DFT results

SrNiTi(PO4)3 (R3)
functional: r²SCAN+U
formation energy: -2.60 eV/atom

LaZn2Ga5 (Immm)
functional: r²SCAN
absorption cross section per particle volume (C_abs/V) for a small sphere immersed in water, 400 to 700 nm: 9.1 μm²/μm³
absorption cross section per particle volume (C_abs/V) for a small sphere immersed in water, 700 to 1350 nm: 2.2 μm²/μm³